Simulation summary

With DD-r2SCANH with spin-orbit coupling, we obtain for Ba2MgZnAs2F2 (P-4m2) an excess of the least direct gap over the band gap by DD-r2SCANH of 0.00 eV.